Calculated properties

According to rev-vdW-DF2, a parallel bilayer of MoSe2 on WSe2 in AbA CaC stacking (sites lettered from the bottom, anions in capitals, strained to a common lattice, in an applied vertical field D/ε0, positive upward, atoms held fixed) (remark: not checked against measurements) has an E − E(AbA BcB) at -2 V/nm of 2.28 meV per unit cell, an E − E(AbA BcB) at -1 V/nm of 1.72 meV per unit cell, an E − E(AbA BcB) at -0.4 V/nm of 1.39 meV per unit cell, an E − E(AbA BcB) at 0 V/nm of 1.17 meV per unit cell, an E − E(AbA BcB) at 0.4 V/nm of 0.94 meV per unit cell and an E − E(AbA BcB) at 1 V/nm of 0.61 meV per unit cell.

According to rev-vdW-DF2, a parallel bilayer of WS2 on MoS2 midway between AbA BcB and AbA CaC stacking (sites lettered from the bottom, anions in capitals, strained to a common lattice, in an applied vertical field D/ε0, positive upward, atoms held fixed) (remark: not checked against measurements) has an E − E(AbA BcB) at -2 V/nm of 15.80 meV per unit cell, an E − E(AbA BcB) at -1 V/nm of 15.54 meV per unit cell, an E − E(AbA BcB) at -0.4 V/nm of 15.38 meV per unit cell, an E − E(AbA BcB) at 0 V/nm of 15.27 meV per unit cell, an E − E(AbA BcB) at 0.4 V/nm of 15.16 meV per unit cell and an E − E(AbA BcB) at 1 V/nm of 14.99 meV per unit cell.